Calculations on non-crystalline Se₅₀Te₄₂Ge₈ with r²SCAN+rVV10 (remark: a learned potential made the glass; its conductivities tend to be high) yield a Cahill–Pohl κ_min at 300 K of 0.24 W/(m·K), a Cahill–Pohl κ_min in the high-temperature limit of 0.24 W/(m·K), a compressional wave velocity of 2.14 km/s and a S-wave velocity of 1.13 km/s.